{"formula": "NaAg7Cr8Zr8S32", "sg": "Fmm2", "xc": "r2SCAN meta-GGA", "largest atom-resolved magnetic moment [μ_B]": 2.79, "magnetization [T]": 0.00, "energy change from FM to the most stable non-FM ordering [meV per magnetic atom]": -8}
{"formula": "Ni3Zn", "sg": "Pm-3m", "xc": "r2SCAN+rVV10", "largest atom-resolved magnetic moment [μ_B]": 0.54, "magnetization [T]": 0.39, "absolute value of the spin polarization at EF [%]": 56, "energy change from FM to the most stable non-FM ordering [meV per magnetic atom]": 48}